Calculated properties

| Compound | Case | Theory | Remark | Shortest W–W bond length [Å] | Longest W–W bond length [Å] | Substrate–adsorbate bond distance d(W–Cl) [Å] | Substrate–adsorbate bond distance d(W–Al) [Å] |
|---|---|---|---|---|---|---|---|
| adsorbate-free W (110) facet | surface W atom (bonded to 10 W, and to Cl and Al of the adsorbate; 0.1 Å above the adsorbate-free surface's top heavy atom) beside intact adsorbed AlMe2Cl, adsorbed at a surface density of 0.88 × 10¹⁴ per cm² | r2SCAN+rVV10 | at best metastable, as a reacted form is lower | 2.72 | 3.22 | 2.53 | 2.97 |